First-principles data

Calculations on the (100) surface of FeCo3Pd3 (Imm2) (6.6 Å film) with PBEsol yield a magnetic moment of 1.36 μB/atom.